HSE06@PBE run on K2TaNbO6 (Fm-3m) finished: calculated bandgap = 3.67 eV; vs experiment: KTa0.5Nb0.5O3 (alloy): band gap 3.6 eV
MACE-MPA-0 (machine-learned potential) run on tetragonal ZnCuTe2 (P4/mmm) finished: formation enthalpy = -0.08 eV per atom